Simulation summary

Within DD-PBE0 on HSE06 geometries, a F-for-C substitution (FC) in 4H-silicon carbide (P6_3mc) (4H polytype, charge +2, spin 1/2, on the quasi-cubic site of C, about Cs symmetry, nucleus: Si with 4 C at 1.87 to 1.89 Å, 3.08 Å from the atom with the most spin) (remark: this charge is never the stable one) is found to have a net spin on the atom (in its Voronoi cell) of 0.010 electrons. Within HSE06, Sn on Si's site next to a vacancy of Si in diamond cubic Si (Fd-3m) (charge 0, spin 1, about D3d symmetry, nucleus: Sn with 6 Si at 2.86 Å, part of the defect, 2.86 Å from the atom with the most spin) (remark: the ground state is unsure) is found to have a net spin on the atom (in its Voronoi cell) of -0.027 electrons, a net s spin on the atom (in its PAW sphere) of -0.025 electrons, a net p spin on the atom (in its PAW sphere) of -0.064 electrons, a net d spin on the atom (in its PAW sphere) of 0.053 electrons and a net f spin on the atom (in its PAW sphere) of 0.001 electrons. Within HSE06, a P-for-N substitution (PN) in β-silicon nitride (charge -1, spin 1/2, on the N site with 3 Si at a mean 1.74 Å, about C1 symmetry, nucleus: Si with 4 N at 1.73 to 1.75 Å, 3.16 Å from the atom with the most spin) (remark: this charge is never the stable one) is found to have a net spin on the atom (in its Voronoi cell) of 0.021 electrons, a net s spin on the atom (in its PAW sphere) of 0.009 electrons, a net p spin on the atom (in its PAW sphere) of 0.010 electrons and a net d spin on the atom (in its PAW sphere) of 0.001 electrons. Within PBEsol on HSE06 geometries, Co on Hf's site in monoclinic HfO2 (P21/c) (charge +2, spin 3/2, about C1 symmetry, nucleus: Co with 6 O at 1.84 to 1.97 Å, part of the defect and with the most spin) (remark: a lower, rearranged state exists; the ground state is unsure; another electronic state than HSE06's) is found to have a net spin on the atom (in its Voronoi cell) of 1.108 electrons.